AgCu2AsS4 (I-4); r2SCAN+rVV10; formation energy from the elements: -0.21 eV per atom
Ag3NiNbO5 (P1); r2SCAN+U; formation energy from the elements: -1.38 eV per atom
Ti9In3O2 (C2/m), (201) surface; r2SCAN; γ_surf: 1.68 J m⁻²
Th4Mn2Ni8Be3Si3As4N4 (I4/mmm); r2SCAN; modulus of rigidity: 52 GPa; Young modulus: 135 GPa
W5Si2 (P4/mbm); r2SCAN; volumetric mass density: 15.63 g cm⁻³; decomposition energy ΔE_d (compound minus competing phases): 135 meV atom⁻¹; crystal binding energy relative to isolated atoms: 7.03 eV per atom; DOS at the Fermi level: 0.62 per eV per atom
Mn4Cu2Au2N (I4/mmm), (100) facet; r2SCAN; γ_surf: 1.33 J m⁻²
BCN (Imm2); r2SCAN; volumetric mass density: 3.50 g cm⁻³; decomposition energy ΔE_d (compound minus competing phases): 151 meV atom⁻¹; vs lab value: BCN (hexagonal): density 2.221 g/cm³ (powder, X-ray density, sample 3 of 3, X-ray diffraction)
Sr2HfGeO6 (I4122); r2SCAN; formation energy from the elements: -3.06 eV per atom